DFT results

Q: What does r2SCAN give for an O atom (bonded to 1 In, 1 Ga and 2 Zn; 3.80 Å from the defect) at an O vacancy with one H 2.9 Å away (charge -1; as H on metal; the missing O was bonded to 1 Ga and 2 Zn; the metals nearest to the vacant site are Ga at 1.5 Å, Zn at 1.7 Å, Zn at 1.8 Å, Zn at 2.7 Å and Ga at 3.3 Å) in amorphous oxide with a metal composition of In:Ga:Zn = 1:3:6 (remark: not checked against measurements; a learned potential made the glass; metals trap two of the electrons, and in HSE06 such forms are almost never as stable as charge +1; without the cell's charged background, about 0.2 eV higher per unit of positive charge; with the core hole its sign may differ)?
A: The initial-state O 1s core-level binding energy shift relative to the O average in the defect-free film is -0.11 eV and the ΔE_B(O 1s, initial state) with respect to the same site in the defect-free cell is -0.32 eV.